{"formula": "CsKS", "sg": "R-3m", "case": "on the lattice of CsKSe", "xc": "PBEsol", "static dielectric constant ε0": 8.3}
{"formula": "Na2HgSiS3Se", "sg": "Cm", "xc": "PBEsol", "E_form [eV per atom]": -0.76}
{"formula": "Mo2WZr", "sg": "Fm-3m", "xc": "LDA", "atomic volume [Å³ per atom]": 16.1}
{"formula": "ordered Sc3Ag2Al0.5In0.5", "sg": "I4/mmm", "xc": "r2SCAN+rVV10", "electronic density of states near the Fermi level (within about 0.4 eV) [states/eV per atom]": 0.730}
{"formula": "FeCoB2", "sg": "Imm2", "xc": "r2SCAN", "softest optical mode frequency at q = 0 (negative if unstable) [cm^-1]": 245.0}
{"formula": "Cs2Bi2O5", "sg": "P1", "case": "-2.25% uniaxial strain along [100], other dimensions held", "xc": "PBEsol", "strain energy [meV/atom]": 2.911, "uniaxial tensile stress (negative in compression) [GPa]": -1.846}
{"formula": "ZnCd2STe2", "sg": "I-4m2", "xc": "PBEsol", "softest optical mode frequency at q = 0 (negative if unstable) [cm^-1]": 41.30, "lattice thermal conductivity at 300 K, averaged over x, y and z [W/mK]": 6.976, "in-plane (⊥ c) lattice thermal conductivity at 300 K [W/mK]": 7.788, "isotropic average of the lattice thermal conductivity tensor at 300 K in the absence of isotopic disorder [W/mK]": 7.157}
{"formula": "TlAgSe2", "sg": "R-3m", "case": "+2.4% biaxial strain in the (11-20) plane", "xc": "PBEsol", "strain along the (11-20) plane normal [%]": -2.532}
{"formula": "PdRb2OSe", "sg": "Imm2", "case": "+5.4% shear strain between [010] and [001]", "xc": "BLYP", "theoretical bandgap energy [eV]": 0.79}
{"formula": "ordered In0.25Al0.75", "sg": "C2/m", "xc": "HSE06", "electronic density of states near the Fermi level (within about 0.2 eV) [states/eV per atom]": 0.355, "average Fermi velocity [10⁵ m/s]": 13.58}
{"formula": "β-lutetium orthoborate", "observed": "a = 4.913, c = 16.214 Å (calcite type); LuBO3 (phase not stated): density = 6.9 g/cm³", "xc": "r2SCAN", "length of lattice vector a [Å]": 4.928, "c-axis length [Å]": 16.17, "crystal density [g/cc]": 6.847, "⟨dNN⟩ [Å]": 1.552, "average distance between Lu and its 6 nearest neighbours [Å]": 2.239}
{"formula": "BiAg2In", "sg": "Pmmn", "xc": "SevenNet-0 (machine-learned potential)", "remark": "doubtful: it relaxed to a cell whose proportions differ from the given one's by over 8%; without LO-TO splitting", "top zone-centre optical mode [cm^-1]": 168}